Computed values

Formula & Case & Functional & Remark & Result \\
\hline
(3-aminopropyl)triethoxysilane adsorbed on hydroxylated α-Al2O3(0001), with 15.3 bridging OH per nm² & intact molecule, surface coverage 0.73 nm^-2 & r2SCAN+rVV10 & - & net Bader charge of the adsorbate 0.04 e; adsorption-induced vacuum level shift -0.53 eV \\
Mo(110) with subsurface interstitial C & 1.8 × 10¹⁴ C atoms/cm², most stable position down to a depth of 2.15 Å & r2SCAN+rVV10 on rescaled rev-vdW-DF2 geometries & the same calculation in rev-vdW-DF2 missed its lab check on pure metals & C incorporation energy referenced to gaseous CH$_4$ minus 2 H$_2$ (negative means exothermic) 1.85 eV; energy relative to the C adatom 0.71 eV \\
aluminum nitride (AlN) & complex formed by a vacant N site and an interstitial H atom, charge +1, spin 1/2, about C1 symmetry, nucleus: Al with 3 N at 1.85 to 1.89 Å, 3.17 Å from the atom with the most spin & PBEsol on HSE06 geometries & this charge is never the stable one; the isotropic part lacks core polarization & isotropic ²⁷Al HFCC 222 MHz; ²⁷Al anisotropic hyperfine constant b (A∥ = a + 2b) 19.5 MHz \\
dried a-SiO$_2$ slab with a free OH coverage of 1.4 nm⁻² and strained Si exposed at the surface & surface O atom (bonded to Si, and to C of the adsorbate; 1.6 Å below the adsorbate-free surface's top heavy atom) beside reacted 3-hexyne (inserted into a surface Si-O bond), adsorbate coverage of 0.69 per nm² & r2SCAN on r2SCAN+rVV10 geometries & one small patch, and a learned potential made the glass; the surface is metastable, as it has a lower form; other products may be lower & Bader atomic charge q(O) in the electronic ground state -1.42 e; final-state Bader charge of O, including the core-hole charge -0.81 e \\